Computed values

Sn6Cu5Pd [P-3m1]; r2SCAN; density of states within about 0.4 eV of the Fermi level 0.318 states/eV per atom
CoNi3Si2 [Pmc21], +3% shear strain between [100] and [010]; r2SCAN; density of states within about 0.4 eV of the Fermi level 0.494 states/eV per atom; energy relative to the unstrained cell 2.848 meV/atom; shear stress 2.805 GPa
WTi3O8 [C2/m]; LDA; density of states within about 0.4 eV of the Fermi level 0.470 states/eV per atom; largest spin moment on one atom 0.000 μB
Ti2NbCo4Al5 [Pm], -1.5% biaxial strain in the (100) plane; PBE; density of states within about 0.4 eV of the Fermi level 0.773 states/eV per atom
PbGeCSi [P3m1], pressurized to 6 GPa; rev-vdW-DF2; density of states within about 0.4 eV of the Fermi level 0.212 states/eV per atom
Al3NAsSb [P3m1]; PBEsol; density of states within about 0.4 eV of the Fermi level 0.165 states/eV per atom
WTa6Si7 [C2/m]; LDA; density of states within about 0.4 eV of the Fermi level 0.369 states/eV per atom
Al2GaAs3 [Cmcm]; PBEsol; density of states within about 0.4 eV of the Fermi level 0.366 states/eV per atom